Computed values

Hf2S3Se (Pm, no. 6), -1.5% biaxial strain in the (100) plane / LDA / strain energy 6.040 meV atom⁻¹ / average in-plane stress (σxx + σyy)/2 (tensile > 0) -2.708 GPa
Zr4N (Cmmm, no. 65) / LDA / mean density of states in a window of roughly ±0.2 eV centred on EF 0.755 states/eV per atom
CsAgSnCl6 (P312, no. 149), +2.25% shear strain between [11-20] and [1-100] / LDA / calculated E_gap 1.4 eV
Zr3MoSi2Ge2 (Pmm2) / HSE06 / heat of formation -0.4 eV per atom
Sn3Ge5 (P-43m, no. 215) / r2SCAN / calculated E_gap 0.0 eV
RbCrF6 (R-3), -3.6% biaxial strain in the (0001) plane, other dimensions held / HSE06 / largest single-site spin moment (m_max) 0.899 Bohr magnetons / strain energy 4.752 meV atom⁻¹ / average in-plane stress (σxx + σyy)/2 (tensile > 0) -1.169 GPa
Rb2YScSe4 (P2/m, no. 10) / r2SCAN / static dielectric constant 13
Hg6SeSTe4 (C2, no. 5) / optPBE-vdW / calculated E_gap 0.7 eV
Al3BN2As2 (Cm, no. 8) / PBEsol / incompressibility 123 GPa
Pd3CuGa2 (P4/mmm, no. 123) / HSE12s (remark: without LO-TO splitting) / highest Γ-point phonon frequency 200 cm-1
NaBaAs (P63/mmc, no. 194) / optPBE-vdW (remark: without LO-TO splitting) / highest Γ-point phonon frequency 167 cm-1
WRu2Zn (Fm-3m, no. 225), at 10 GPa / PET-OMat-S (machine-learned potential) (remark: without LO-TO splitting) / highest Γ-point phonon frequency 252 cm-1
AgZn2Al (I-4m2, no. 119) / r2SCAN / heat of formation 0.0 eV per atom
Zr2PtAu (P4/mmm, no. 123) / HSE06 / calculated E_gap 0.0 eV
KSc2NbO6 (R3, no. 146) / LDA (remark: doubtful: it includes the strain energy of another functional's geometry) / heat of formation -3.3 eV per atom
α-SnSe (Pnma, no. 62), +4.5% shear strain between [010] and [100] / r²SCANh / calculated E_gap 1.3 eV [measured: unstrained SnSe (orthorhombic, Pnma): band gap 0.9 eV]